Simulation summary

Al at the Σ9 (114)[1-10] symmetric tilt boundary in face-centred cubic Cu, 0.92 solute atoms per nm² / RPBE (remark: the same calculation in r2SCAN missed its lab check; a lower structure may exist) / segregation energy at the most favorable segregation site, referenced to the lowest-energy bulk Cu site (negative means segregation is favorable): -0.03 eV